Simulation summary

When CsBaBi (P-62m) is calculated with r2SCAN+rVV10, the E_f is -0.85 eV per atom.
We ran HSE06 on Ba2TeSe3 (C2) and found that its calculated energy band gap is 1.48 eV.
We ran HSEsol on MgInPTe (I212121) and found that its net magnetic moment μ is 0.00 μB/atom.
We ran r2SCAN on Tl3ScF6 (C2/c) (non-spin-polarized) and found that its calculated minimum direct band gap is 4.47 eV.
We ran r2SCAN on Cs2VF6 (I4/mmm) (remark: the magnetic order is undecided) and found that its net magnetic moment μ is 0.11 μB/atom.
We ran G0W0@HSE06 on Hg3(AsO4)Br (P2_13) and found that its smallest direct quasiparticle gap from G0W0 on top of HSE06 is 3.78 eV and its smallest vertical gap relative to the band gap E_g, both from HSE06-based G₀W₀ is 0.08 eV.
When BaHfN2 (P4/nmm) is calculated with r2SCAN, the E_f is -1.57 eV per atom.
When Au3In10 (Pm-3m) is calculated with r2SCAN, the calculated density is 8.80 g/cm^3, the formation energy ΔE_cp relative to the most competing phases is 144 meV/atom, the cohesive energy is 2.71 eV per atom and the electronic density of states at the Fermi level N(E_F) is 0.31 per eV per atom.